Computed values

* In-site-doped InAs (F-43m) with 2.8×10²⁰ Cd atoms per cm³ (1.56% of that sublattice), periodic array of neutral dopants, at the undoped r2SCAN+rVV10 lattice, no spin-orbit coupling: r²SCAN (remark: not checked against measurements) Fermi level position below the valence band maximum of the undoped host at the same hole concentration with a jellium background 0.115 eV
* unsupported 2-cation-layer (111) slab cleaved from ferroelectric o-ZrO2 (Pca21), polar axis c, with 4 H2O taken up on each face per 46 Å² cell: r2SCAN+rVV10 (remark: not checked against measurements) average bond length of OH coordinated to 2 cations on the positively polarized surface 2.21 Å, mean atoms-in-molecules (AIM) charge of OH shared by 2 cations on the positively poled face -0.71 e, average bond length of OH coordinated to 3 cations on the positively polarized surface 2.32 Å, mean atoms-in-molecules (AIM) charge of OH shared by 3 cations on the positively poled face -0.71 e, average M–H2O bond length for H2O attached to 1 metal center at the P+ surface 2.41 Å, average Bader charge of H2O coordinated to 1 cation on the positively polarized surface -0.02 e
* polar orthorhombic HfO2 (space group 29) with cation-site Sb at 18.8% and compensating O vacancies on 4.69% of the O sublattice, stress-free, one quasi-random Hf26Sb6O61 cell, uniform polarization reversal with the polar and spacer layers swapping roles: PBEsol (remark: not checked against measurements) E_reversed − E_initial (dopants fixed in place) 40.1 meV per formula unit, half of the polarisation reversal 2P_s along the c-axis 35.4 μC/cm²
* In single atom + V_Se(top) + V_Se(bottom), nearest pair, in free-standing 1T-PtSe2 monolayer: rev-vdW-DF2 on r2SCAN+rVV10 geometries (remark: the same calculation in r2SCAN+rVV10 missed its lab check; may not be converged) depth of the deepest binding site below the free-atom energy (positive if bound) 2.91 eV, transition-state energy for penetration relative to the free atom -2.01 eV, most favourable site energy, adatom on the perfect sheet taken as zero -1.25 eV, energy of the penetration transition state referenced to the adatom on the pristine sheet -0.34 eV
* bare rutile SnO2(110), ordered monolayer of the phosphonic acid C18H39O3P (R-PO(OH)2 → RPO3H* + H*, R = octadecyl, H* on a surface anion): BEEF-vdW on rev-vdW-DF2 geometries (remark: this kind of calculation missed its lab check; sensitive to the slab's thickness; at one density or more, not every molecule is bonded to the surface; at one density or more, protons moved, so the layer isn't quite the equation's product; at one density or more, a proton has passed between the heads, so the equation gives their average form) grafting density σ with minimum energy per molecule (σ = 2.33, 3.11 or 4.66) 2.33 molecules/nm²
* dissociation step *Al(CH2CHCH2)I → *AlI + *CH2CHCH2 on the (110) facet of CoAl terminated by both Al and Co: optB88-vdW//rev-vdW-DF2 (remark: the same calculation in rev-vdW-DF2 missed its lab check; an earlier saddle may be higher) activation energy from the adsorbed reactant 0.24 eV
* Ge (Fd-3m), in compression along [110], other stresses relaxed: r²SCAN elastic modulus E in the small-strain limit 135 GPa
* low-density amorphous InGaZnO4 (5.24 g/cm³), O atom (bonded to 1 In, 1 Ga and 2 Zn; 2.99 Å from the defect) at an O vacancy (charge +2; the missing O was bonded to 1 In, 1 Ga and 2 Zn; nearest metals In at 2.3 Å, Zn at 2.4 Å, Zn at 2.5 Å, Ga at 2.8 Å and Zn at 3.4 Å): LAK on r2SCAN geometries (remark: such values missed their lab check; a learned potential made the glass) oxygen-17 quadrupolar coupling C_Q 3.85 MHz
* an isolated pair of neutral Ge and As atoms, lowest electronic state found, relative to the separate atoms: scalar-relativistic Hartree-Fock (remark: not checked against measurements) pair potential V(r) at r = 2 Å -0.114 eV
* β-Si3N4(0001) bearing 6.0 NH2 groups and 6.0 NH groups per nm², reaction N-H* + AlMe2(OiPr) → N-AlMe(OiPr)* + CH4 (first ligand exchange), 1.50 nm² cell: rev-vdW-DF2//r2SCAN+rVV10 (remark: not checked against measurements) adsorption energy of the reactant before it reacts (negative values mean binding) -1.58 eV, energy of reaction between isolated reactants and isolated products -1.39 eV, reaction energy ΔE, separated reactants → separated products, at the most favorable site found -2.05 eV, pre-desorption reaction energy, from separated reactants to adsorbed products -1.53 eV, desorption energy of the volatile product 0.14 eV
* gas-phase reaction YCl3 + H2O → YCl2(OH) + HCl: r2SCAN-D4//PBE0-D3(BJ) (remark: not checked against measurements) heat of reaction at 298 K (ΔH, negative if exothermic) 38.1 kJ/mol
* gas-phase dissociation FeCpCl(CO)⁻ → FeCp(CO)⁻ + Cl: ωB97M-V//ωB97X-D3(BJ) (remark: not checked against measurements; a ground state's spin is unsure; spin-contaminated) ΔE of dissociation at 0 K 4.57 eV
* wurtzite GaN (P63mc), vacancy of Ga next to a vacancy of N, charge +1, spin 1/2, about C1 symmetry, nucleus: Ga with 4 N at 1.92 to 1.95 Å, 1.92 Å from the atom with the most spin: DD-PBE0 on HSE06 geometries (remark: the isotropic part lacks core polarization) gallium-69 contact hyperfine constant -104 MHz, b(⁶⁹Ga) (axial hf term, A∥ = a + 2b) 1.18 MHz
* the gas-phase dissociative electron attachment e⁻ + SiF(NHMe) → Si(NHMe)⁻ + F: PBE0-D3(BJ)//ωB97X-D3(BJ) (remark: not checked against measurements; a ground state's spin is unsure) 0 K thermochemical threshold energy 5.96 eV
* Cu2Al3 (P-3m1), substitutional O (O_Cu) in the off-centre configuration: r²SCAN (remark: not checked against measurements) formation energy relative to the most stable O site in the extreme Cu-rich limit, where a native defect has zero formation energy 0.00 eV, formation energy relative to the most stable O site in the extreme Al-rich limit, where a native defect has zero formation energy 0.00 eV, formation energy relative to the most stable O site, at the midpoint of the chemical potential range 0.00 eV
* Al (Fm-3m), cleavage through a sheet of Mg on Al sites in the (111) plane, 3.63 Mg per nm² or 1 per 4 primitive cells of the plane, neutral cell, cut between atomic planes 2.30 Å apart: r2SCAN+rVV10 on r2SCAN geometries (remark: not checked against measurements) change in rigid work of separation per Mg atom relative to the pure crystal -0.25 eV, peak cohesive stress in unrelaxed cleavage, approximated by the stress at r2SCAN's peak-stress opening 12.8 GPa, relative change in cohesive strength vs. the pure crystal (estimated at the r2SCAN peak-stress separation) -8.2 %
* wurtzite Ga0.75Sc0.25N with Y on 16.7% of the cation sites, stress-free, one quasi-random Ga28Sc12Y8N48 cell, uniform polarization reversal through the layered hexagonal structure: LDA (remark: not checked against measurements) energy barrier for polarization reversal 143.6 meV per formula unit, E_reversed − E_initial (dopants fixed in place) -3.3 meV per formula unit
* Ru(cyclo[CCHCHCHCHCH]) adsorbed on Ru/Si-terminated CsCl-type RuSi(110): rev-vdW-DF2 (remark: this method missed its lab check) formation energy (reference species: Ru(s), CH4(g), H2(g)) 7.39 eV
* bare Ru(0001), pentakis(dimethylamido)tantalum adsorbed on a full inhibitor layer of bis(dimethylamino)dimethylsilane (bound by SiMe2(NMe2)2 → SiC6H17N2* + ½ H2; 1.9 per nm²), less one molecule per cell,, 1.57 nm² cell, gas at 10 Pa: transition-state theory on optB88-vdW//r2SCAN+rVV10 (remark: not checked against measurements; with estimated vibrations) log10(θ) at adsorption-desorption equilibrium for the intact molecule, 250 °C, reactions ignored -3.1
* RuCp2 adsorbed on W(110), with half a layer of O in threefold hollows (2×1), coverage 0.88 per nm², intact: vdW-DF2 (remark: not checked against measurements) E_ad (negative values indicate attraction to the surface) -0.55 eV
* gas-phase reaction ZrCpI3 → ZrCpI2 + I: a collision-limit estimate on ωB97M-V//PBE0-D3(BJ) (remark: not checked against measurements) log10 of an upper bound on the high-pressure rate constant in s⁻¹ at 200 °C -15.8, log10 of an upper bound on the high-pressure rate constant in s⁻¹ at 300 °C -10.1, log10 of an upper bound on the high-pressure rate constant in s⁻¹ at 400 °C -6.1
* the reaction Mo(NH3)(CO)3* → Mo(NH3)(CO)2* + CO* on Mo/N-terminated β-Mo2N(001): harmonic transition-state theory on rev-vdW-DF2 (remark: this method missed its lab check on barriers; only an estimate, as no saddle converged) lg(k_fwd/s⁻¹) at 200 °C 10.4, lg(k_fwd/s⁻¹) at 300 °C 10.9, lg(k_fwd/s⁻¹) at 400 °C 11.2
* OH-terminated amorphous Al2O3 (7.2 OH nm⁻²), reaction MoCl5 → MoCl4* + Cl* at a full inhibitor layer of dichlorodimethylsilane (bound by SiMe2Cl2 + H* → SiC2H6Cl* + HCl; 3.6 per nm²), 1.11 nm² cell, gas at 10 Pa: transition-state theory on rev-vdW-DF2//r2SCAN+rVV10 (remark: not checked against measurements; a surface atom is drawn up, over an unknown barrier; an inhibitor lifts off the surface, over an unknown barrier; from a constrained structure, not a true saddle; includes a rearrangement of the surface; one patch of a glass that a learned potential made; other bonds change too; the final products' energy is unknown; the slab has a lower form; the top may be a constrained point on the way into the layer; with estimated vibrations) common logarithm of the net per-site reaction rate in s⁻¹ at 250 °C, competition from other reactions ignored -30.9, common logarithm of the net per-site reaction rate in s⁻¹ at 400 °C, competition from other reactions ignored -24.5, common logarithm of the net per-site reaction rate in s⁻¹ at 550 °C, competition from other reactions ignored -20.5
* the reaction MoO2Cl2* + Si* → MoO2Cl* + SiCl* on Mo(110) precovered with 10.7 Si per nm², 1.12 nm² cell: RPBE//rev-vdW-DF2 (remark: an adsorbed state may be short-lived; the surface itself rearranges) transition-state energy relative to the separately adsorbed reactants 0.81 eV